When WAl₂ intermetallic (I4/mmm, #139) is calculated with mTASK, the electronic DOS in a window of about ±0.2 eV centered on the Fermi energy is 0.700 states/eV per atom and the average band velocity magnitude at E_F is 4.034 10⁵ m/s.
We ran r2SCAN meta-GGA on hafnium niobium boride (Hf₂Nb₂B₃) (C2/m, #12) and found that its minimum first-shell distance around B is 2.241 angstrom and its longest center-to-vertex distance in the B coordination polyhedron is 2.424 angstrom.
When manganese telluride (MnTe) (I4/m, #87) is calculated with r2SCAN meta-GGA, the electronic DOS in a window of about ±0.2 eV centered on the Fermi energy is 0.322 states/eV per atom, the spin polarisation near the Fermi level is 80.24 % and the largest on-site spin moment is 4.405 Bohr magnetons. Measurements on MnTe (NiAs type, P63/mmc) find an ordered moment of 5 μB (for Mn).
When La4TaAs2Te (P2/m) is calculated with r²SCAN+SOC, the formation energy per atom is -0.9 eV atom⁻¹.
When calcium antimonide (CaSb) (P6₃/mmc, #194) (+1.5% isotropic strain within the (0001) plane) is calculated with DFT (PBEsol) (remark: doubtful: the k-mesh, or the interpolation on it, may be too coarse), the energy difference ΔE with respect to the unstrained lattice is 3.914 meV per atom and the mean in-plane stress (negative in compression) is 1.342 GPa.
We ran r2SCAN meta-GGA on Ru₃CoAl₄ intermetallic (I4/mmm, #139) ((110) plane strained biaxially by +1.5%, remaining dimensions unchanged) and found that its mean nearest-neighbour distance is 2.570 angstrom, its minimum first-shell distance around Al is 2.563 angstrom and its longest center-to-vertex distance in the Al coordination polyhedron is 3.057 angstrom.
We ran vdW-DF on ordered ZnSe₀.₁₂₅Te₀.₈₇₅ (Pmm2, #25) and found that its calculated minimum vertical band gap is 1.250 eV.
When Zn2Pb2SbPAs2 (P1) is calculated with DFT (PBEsol), the calculated E_g is 0.0 eV.